First-principles data

Mo3Cu (Pm-3m, cubic) | vdW-DF2 | volume per atom 16 Å3/atom
WTiGe2Si2 (P4mm, tetragonal) | PBEsol | resistivity ρ at 300 K 18 uOhm cm